According to GGA-PBEsol, HfLiAu3Hg (space group Cm) has an average distance between Au and its 10 nearest neighbours of 2.895 angstrom and an average distance between Li and its 10 nearest neighbours of 2.848 angstrom.